r²SCAN+rVV10 run on M-phase (P21/c) HfO2 (011) film with 12 layers of metal ions and vacuum on both sides, clean slab (remark: not checked against measurements) finished: mean metal–ligand bond distance ⟨d⟩ in metal layer 1 numbered from the surface and averaged over the two faces = 2.062 Å, mean metal–ligand bond distance ⟨d⟩ in metal layer 2 numbered from the surface and averaged over the two faces = 2.119 Å, mean metal–ligand bond distance ⟨d⟩ in metal layer 3 numbered from the surface and averaged over the two faces = 2.123 Å, mean metal–ligand bond distance ⟨d⟩ in metal layer 4 numbered from the surface and averaged over the two faces = 2.127 Å, mean metal–ligand bond distance ⟨d⟩ in metal layer 5 numbered from the surface and averaged over the two faces = 2.125 Å, mean metal–ligand bond distance ⟨d⟩ in metal layer 6 numbered from the surface and averaged over the two faces = 2.125 Å
r²SCAN+rVV10 run on a free-standing (-111) film of 5 cation layers cut from monoclinic (P21/c) ZrO2, with 5 H2O taken up on each face per 44 Å² cell (remark: not checked against measurements) finished: mean metal–ligand bond distance ⟨d⟩ in metal layer 1 numbered from the surface and averaged over the two faces = 2.150 Å, mean metal–ligand bond distance ⟨d⟩ in metal layer 2 numbered from the surface and averaged over the two faces = 2.141 Å, mean metal–ligand bond distance ⟨d⟩ in metal layer 3 numbered from the surface and averaged over the two faces = 2.143 Å
r²SCAN+rVV10 run on M-phase (P21/c) Hf0.5Zr0.5O2 (111) film with 5 layers of metal ions and vacuum on both sides, Hf and Zr occupying alternate planes, relaxed in-plane cell vectors, as-cleaved areas used, adsorbate-free (remark: not checked against measurements) finished: mean metal–ligand bond distance ⟨d⟩ in metal layer 1 numbered from the surface and averaged over the two faces = 2.100 Å, mean metal–ligand bond distance ⟨d⟩ in metal layer 2 numbered from the surface and averaged over the two faces = 2.120 Å, mean metal–ligand bond distance ⟨d⟩ in metal layer 3 numbered from the surface and averaged over the two faces = 2.121 Å